Task: estimate the PBE result for Sc2GaN3 in P6_3/mmc, hexagonal.
Answer: volume per atom 13 Å³ per atom

Q: What does PET-OMat-S (machine-learned potential) give for Ti4MoCAs4 in P3m1, trigonal?
A: The stiffness matrix element C44 is 82.02 GPa, the Hill-averaged Poisson ratio is 0.307, the longitudinal wave velocity of the polycrystalline aggregate is 5.790 km/s, the transverse sound velocity vt of the polycrystalline aggregate is 3.054 km/s and the θD from the mean sound velocity is 407.6 K.

Task: estimate the LDA result for HfMo2N3 in P-3m1, trigonal.
Answer: DOS within ~0.4 eV of EF 0.374 states/eV per atom

Task: estimate the LDA result for MoReSe4 in P-6m2 (remark: doubtful: it includes the strain energy of another functional's geometry).
Answer: formation energy from the elements -0.4 eV/atom